Computed values

PBE gives MnPdPtNi (Pmmm) (P = 8 GPa) a magnetization M of 1.2 μB/atom.

SevenNet-l3i5 (machine-learned potential) gives Hf2GeSiO8 (I-4) an atomic volume of 10 Å^3/atom.